- Co2YSi2 [I4/mmm, tetragonal]: r2SCAN+rVV10 volume 14 Å³ per atom